## BaSr3S4 [No. 65]
r2SCAN results
hole effective mass (harmonic mean over directions): 0.583 m0